Crystal; Space group; System; Theory; Result
triclinic Cu2O3Zr; P-1; -; r2SCAN meta-GGA; net magnetic moment μ 0.00 μB/atom
NiTh2SnF4; R3m; (11-20) surface, no spin; r2SCAN meta-GGA; surface energy 1.08 J m⁻²
BiCuO3; R3c; -; r2SCAN meta-GGA; formation energy -0.92 eV/atom
rhombohedral As2Ni2Zn; R3m; -; r²SCAN+rVV10; formation energy -0.24 eV/atom
monoclinic PbSn2 (112) surface; C2/m; -; r2SCAN meta-GGA; vacuum work function 3.91 eV
rhombohedral Ir15Nb2Ta3; R-3m; -; r2SCAN meta-GGA; formation energy -0.72 eV/atom
monoclinic HfMnSc2Se6; C2/m; -; r²SCAN+rVV10; "maximum atomic magnetic moment μ_max 4.32 μ_B; saturation magnetisation μ_0M_s 0.00 T; energy of the lowest non-ferromagnetic order relative to the ferromagnetic state -12 meV per magnetic atom"
full-Heusler Co2SiZr; -; -; r2SCAN meta-GGA; bulk modulus B 193 GPa
tetragonal MnSiZr4 (210) surface; P4/mcc; -; r2SCAN meta-GGA; surface energy 2.02 J m⁻²
triclinic Mo5O27Si6; P-1; -; r²SCAN+rVV10; net magnetic moment μ 0.00 μB/atom
tetragonal AgHg2InTe4 (110) surface; P-42m; -; r2SCAN meta-GGA; surface energy 0.22 J m⁻²
monoclinic CmSI; P21/c; -; HSE06 hybrid DFT; calculated energy band gap 3.13 eV
tetragonal BaCu2O5Y; P4/mmm; -; r2SCAN meta-GGA; "rigidity modulus 72 GPa; Young modulus 187 GPa"
ZnSiN2; I-42d; -; a learned potential, at 300 K with vibrations, on a structure that the potential relaxed and DFT didn't; volume at room temperature from a machine-learned potential including vibrational effects 10.30 Å³/atom
Ti10FeSb5; I422; -; r2SCAN meta-GGA; "maximum atomic magnetic moment μ_max 2.51 μ_B; saturation magnetisation μ_0M_s 0.00 T; magnitude of the spin polarization at the Fermi level 0.00 %; energy of the lowest non-ferromagnetic order relative to the ferromagnetic state -7 meV per magnetic atom"
tetragonal S3Zn2; I41/amd; -; r²SCAN+rVV10; "ρ_calc 3.60 g cm⁻³; energy relative to the most stable decomposition products 69 meV atom⁻¹; cohesive energy 3.23 eV/atom"